DFT results

At the HSE06 on r2SCAN geometries level, In2O3 (Ia-3) with Nb on 3.12% of the In sites (9.5×10²⁰ cm⁻³) (periodic array of neutral dopants, site beside 6 O, at the undoped r2SCAN lattice, site symmetry 2, no spin-orbit coupling) (remark: this method missed its lab check; another form is close in energy, and other methods may prefer it; its carriers just fill a band of the ordered array, and might be free in a random alloy) shows a calculated doping-induced change in the separation of the host-like conduction and valence band edges of -0.095 eV. At the LAK on r2SCAN geometries level, GaN (P63mc) with Be on 2.78% of the Ga sites (1.2×10²¹ cm⁻³) (periodic array of neutral dopants, at the undoped r2SCAN lattice, no spin-orbit coupling) (remark: the same calculation in HSE06 missed its lab check) shows a calculated doping-induced change in the separation of the host-like conduction and valence band edges of 0.006 eV. According to r2SCAN on r2SCAN+rVV10 geometries, hexagonal 2H-WS₂ (P63/mmc) with W sites 2% occupied by V (3.7×10²⁰ dopants/cm³) (neutral dopants periodically arranged in the layered bulk, cell fixed to the undoped r2SCAN+rVV10 one, spin-orbit interaction omitted) (remark: the same calculation in HSE06 missed its lab check) has a calculated doping-induced change in the separation of the host-like conduction and valence band edges of -0.031 eV. At the LAK on r2SCAN geometries level, 4H-SiC (P63mc) with a substitutional In concentration of 1.0×10²¹/cm³ (2.08% of C lattice sites) (neutral dopant in a periodic supercell, hexagonal site with 4 Si neighbors, undoped r2SCAN lattice parameters, 3m site symmetry, without SOC) (remark: not checked against measurements; another form is close in energy, and other methods may prefer it) shows a calculated doping-induced change in the separation of the host-like conduction and valence band edges of 0.163 eV. At the DFT-r2SCAN level, SiGe (F-43m) with Tl on 1.56% of the Ge sites (3.7×10²⁰ cm⁻³) (ordered alloy, periodic array of neutral dopants, at the undoped r2SCAN lattice, no spin-orbit coupling) (remark: the same calculation in HSE06 missed its lab check) shows a calculated doping-induced change in the separation of the host-like conduction and valence band edges of -0.106 eV. According to TASK on r2SCAN geometries, ZnO (space group P63mc) doped with 1.2×10²¹ cm⁻³ La (2.78% of the Zn sublattice) (regularly spaced neutral dopants, constrained to the pristine r2SCAN cell, no SO coupling) (remark: the same calculation in HSE06 missed its lab check) has a calculated doping-induced change in the separation of the host-like conduction and valence band edges of 0.010 eV. According to TASK on r2SCAN geometries, β-Ga2O3 (C2/m) with Si on 8.33% of the Ga sites (3.2×10²¹ cm⁻³) (periodic array of neutral dopants, site beside 4 O, at the undoped r2SCAN lattice, no spin-orbit coupling) (remark: the same calculation in HSE06 missed its lab check) has a calculated doping-induced change in the separation of the host-like conduction and valence band edges of -0.082 eV. According to DFT-r2SCAN, InP (F-43m) with Si on 3.7% of the P sites (7.3×10²⁰ cm⁻³) (periodic array of neutral dopants, at the undoped r2SCAN+rVV10 lattice, no spin-orbit coupling) (remark: the same calculation in HSE06 missed its lab check) has a calculated doping-induced change in the separation of the host-like conduction and valence band edges of -0.110 eV. At the LAK on r2SCAN geometries level, bulk SiGe (F-43m) in which 3.7% of the silicon sites are occupied by nitrogen (impurity density 8.7×10²⁰ cm⁻³) (atomically ordered alloy, neutral dopants on a regular lattice, r2SCAN cell of the dopant-free crystal, SOC off) (remark: not checked against measurements) shows a calculated doping-induced change in the separation of the host-like conduction and valence band edges of 0.028 eV. At the TASK on r2SCAN geometries level, In₂O₃ (space group Ia-3) with 6.25% of the In atoms replaced by Hf (1.9×10²¹ cm⁻³) (neutral dopant in a periodic supercell, site coordinated by 6 O, undoped r2SCAN lattice parameters, site symmetry 2, without SOC) (remark: the same calculation in HSE06 missed its lab check; another form is close in energy, and other methods may prefer it) shows a calculated doping-induced change in the separation of the host-like conduction and valence band edges of 0.123 eV. At the HSE06 on r2SCAN geometries level, Al-doped InGaZnO₄ (R3m, 11.1% of In sites substituted, 1.4×10²¹ cm⁻³) (non-SOC calculation, crystal with distinct Ga and Zn layers, ordered array of charge-neutral dopants, undoped lattice constants from r2SCAN) (remark: this method missed its lab check) shows a calculated doping-induced change in the separation of the host-like conduction and valence band edges of -0.005 eV. According to DFT-r2SCAN, the P42/mnm phase of SnO₂ containing 1.7×10²¹ fluorine atoms per cm³ in place of 3.12% of its oxygen atoms (regularly spaced neutral dopants, constrained to the pristine r2SCAN cell, no SO coupling) (remark: the same calculation in HSE06 missed its lab check) has a calculated doping-induced change in the separation of the host-like conduction and valence band edges of -0.077 eV. At the LAK on r2SCAN geometries level, cubic SiC (3C, F-43m) doped with 4.5×10²⁰ cm⁻³ In (0.926% of the C sites) (regularly spaced neutral dopants, constrained to the pristine r2SCAN cell, no SO coupling) (remark: not checked against measurements) shows a calculated doping-induced change in the separation of the host-like conduction and valence band edges of 0.059 eV. According to TASK on r2SCAN geometries, bulk SiGe (F-43m) in which 1.56% of the germanium sites are occupied by phosphorus (impurity density 3.7×10²⁰ cm⁻³) (atomically ordered alloy, neutral dopants on a regular lattice, r2SCAN cell of the dopant-free crystal, SOC off) (remark: the same calculation in HSE06 missed its lab check) has a calculated doping-induced change in the separation of the host-like conduction and valence band edges of -0.029 eV. At the TASK on r2SCAN geometries level, InAs (F-43m) with Be on 3.12% of the In sites (5.6×10²⁰ cm⁻³) (periodic array of neutral dopants, at the undoped r2SCAN+rVV10 lattice, no spin-orbit coupling) (remark: the same calculation in HSE06 missed its lab check) shows a calculated doping-induced change in the separation of the host-like conduction and valence band edges of 0.034 eV. At the DFT-r2SCAN level, the P42/mnm phase of SnO₂ containing 1.1×10²¹ zirconium atoms per cm³ in place of 4.17% of its tin atoms (regularly spaced neutral dopants, constrained to the pristine r2SCAN cell, no SO coupling) (remark: the same calculation in HSE06 missed its lab check) shows a calculated doping-induced change in the separation of the host-like conduction and valence band edges of 0.189 eV.